DFT results

Calculations on a slab model of the orthorhombic Pca21 ZrO2 (011) surface (free-standing, 6 cation layers) (c-axis polarization, per 38 Å² cell: 1 extra F⁻ on the positive side, 1 F in place of O on the negative side) with PBEsol on r2SCAN+rVV10 geometries (remark: not checked against measurements) yield a specific surface energy (mean of both faces, relative to the crystal and free HF and H2O at 0 K) of 0.85 J m-2, an energy measured from bulk monoclinic (P21/c) and reservoirs of free HF and H2O at 0 K of 386.9 meV per cation, a bulk energy difference ΔE, parent phase minus monoclinic (P21/c) phase of 52.3 meV per cation and a vacuum level difference between the polar faces (positive minus negative) of 1.74 eV.
With r2SCAN on r2SCAN+rVV10 geometries, we obtain for a free-standing (100) film of 6 cation layers cut from antipolar orthorhombic (Pbca) HfO2 (indexed on a 10.0 × 5.2 × 5.0 Å cell, with 2 H2O taken up on each face per 26 Å² cell) (remark: the same calculation in r2SCAN+rVV10 missed its lab check) a specific surface energy (mean of both faces, relative to the crystal and free H2O at 0 K) of -0.14 J m-2 and a binding energy per adsorbed H2O relative to the pristine film (negative for favorable binding) of -1.847 eV.
Calculations on an unsupported (-111) nanosheet comprising 3 cationic layers of m-Hf0.5Zr0.5O2 (P21/c) (4 H2O adsorbed on each side of the slab per 44 Å² cell, alternating Hf and Zr cation planes) with one-shot HSE06 on r2SCAN+rVV10 orbitals and geometries (remark: the same calculation in r2SCAN+rVV10 missed its lab check) yield a specific surface energy (mean of both faces, relative to the crystal and free H2O at 0 K) of -0.30 J m-2 and a binding energy per adsorbed H2O relative to the pristine film (negative for favorable binding) of -0.950 eV.